{"formula": "GaAlSb2", "sg": "Pmn21", "xc": "MACE-MPA-0+D3(BJ) (machine-learned potential)", "enthalpy of formation [eV atom⁻¹]": -0.10}
{"formula": "Ni2AsP2O10", "sg": "P2_1/m", "xc": "PBE+U", "enthalpy of formation [eV atom⁻¹]": -1.96}
{"formula": "Pt2IrNiSi4", "sg": "Pm", "xc": "PBE", "remark": "doubtful: it includes the strain energy of another functional's geometry", "enthalpy of formation [eV atom⁻¹]": -0.65}
{"formula": "TlNaCl2", "sg": "P4/mmm", "xc": "PET-OMat-S (machine-learned potential)", "enthalpy of formation [eV atom⁻¹]": -1.45}
{"formula": "TaAs", "sg": "I4_1md", "xc": "PET-OMat-S (machine-learned potential)", "enthalpy of formation [eV atom⁻¹]": -0.53}
{"formula": "SnGe4Si", "sg": "C2", "xc": "PBEsol", "enthalpy of formation [eV atom⁻¹]": 0.13}
{"formula": "IrNiSi2", "sg": "Pmn2_1", "xc": "LAK", "remark": "doubtful: it includes the strain energy of another functional's geometry", "enthalpy of formation [eV atom⁻¹]": -0.55}
{"formula": "CeZrNi4", "sg": "F-43m", "xc": "PBEsol", "enthalpy of formation [eV atom⁻¹]": -0.34}
{"formula": "Ni2SeO", "sg": "P4/mmm", "xc": "PBEsol", "enthalpy of formation [eV atom⁻¹]": -0.05}
{"formula": "BaTmMn2O6", "sg": "Pmn21", "xc": "PBE+U", "enthalpy of formation [eV atom⁻¹]": -2.69}
{"formula": "AlGaO3", "sg": "Pnma", "xc": "LDA", "remark": "doubtful: it includes the strain energy of another functional's geometry", "enthalpy of formation [eV atom⁻¹]": -2.59}
{"formula": "Co6PbSb", "sg": "P4/mmm", "xc": "PBEsol", "remark": "doubtful: it includes the strain energy of another functional's geometry", "enthalpy of formation [eV atom⁻¹]": 0.27}